DFT results

At the r2SCAN meta-GGA level, Pt2Au3 (R-3m) (+2% biaxial strain in the (0001) plane, other dimensions held) shows a mean distance to the nearest neighbour of 2.881 Å, a shortest distance from Au to its first shell of neighbours of 2.878 Å and a longest distance from Au to its first shell of neighbours of 2.951 Å.
At the DFT (PBEsol) level, InAl₂P₃ (No. 44) ((001)-plane biaxial strain: +2.4%, cell clamped out of plane) shows a mean distance to the nearest neighbour of 2.425 Å, a shortest distance from In to its first shell of neighbours of 2.554 Å and a longest distance from In to its first shell of neighbours of 2.586 Å.
At the r2SCAN meta-GGA level, W2NbSb (P42/mmc) (on the lattice of Ta2NbSb) shows a mean distance to the nearest neighbour of 2.699 Å and a mean distance from the W site to its 14 nearest neighbours of 3.062 Å.
According to DFT (PBEsol), Ni₂Cl₅F₃ (No. 8) (lattice parameters set to Pd₂Cl₅F₃ values) has a mean distance to the nearest neighbour of 2.008 Å and a mean distance from the Ni site to its first shell of neighbours of 2.103 Å.
According to HSE06 hybrid DFT, magnesium metasilicate post-perovskite (No. 63) (under +3.38% shear between [010] and [100]) has a mean distance to the nearest neighbour of 1.831 Å, a shortest distance from O to its first shell of neighbours of 1.784 Å and a longest distance from O to its first shell of neighbours of 1.812 Å.
According to HSE06 hybrid DFT, Ca2HfZrGe2O10 (P-1) has a mean distance to the nearest neighbour of 1.882 Å, a lattice constant c of 7.474 Å, a mean distance from Hf to its 6 nearest neighbours of 2.079 Å and a mean distance from Zr to its 6 nearest neighbours of 2.092 Å.
At the r2SCAN meta-GGA level, Ca₃MgN (No. 221) (lattice parameters set to Sr₃MgN values) shows a mean distance to the nearest neighbour of 2.902 Å and a mean distance from the Ca site to its 2 nearest neighbours of 2.680 Å.
According to rVV10, Sn₂Cd₃SeTe₄ (No. 166) (lattice parameters set to Sn₂Ge₃SeTe₄ values) has a mean distance to the nearest neighbour of 3.088 Å and a mean distance from the Cd site to its 3 nearest neighbours of 3.081 Å.
At the r2SCAN meta-GGA level, Fr3ScF6 (I4/m) (on the lattice of Fr3LuF6) shows a mean distance to the nearest neighbour of 2.363 Å and a mean distance from the Sc site to its 6 nearest neighbours of 2.038 Å.
At the r2SCAN meta-GGA level, Nb2W5 (R-3m) (+1% biaxial strain in the (0001) plane, other dimensions held) shows a mean distance to the nearest neighbour of 2.746 Å, a shortest distance from Nb to its first shell of neighbours of 2.794 Å and a longest distance from Nb to its first shell of neighbours of 2.825 Å.
At the DFT (PBEsol) level, K3Cu3As2 (R-3m) (on the lattice of K3Cu3P2) shows a mean distance to the nearest neighbour of 2.697 Å and a mean distance from the As site to its 3 nearest neighbours of 2.323 Å.
At the HSE06 hybrid DFT level, HgCd₄SSe₄ (No. 160) (lattice parameters set to HgZn₄SSe₄ values) shows a mean distance to the nearest neighbour of 2.474 Å and a mean distance from the Cd site to its 4 nearest neighbours of 2.481 Å.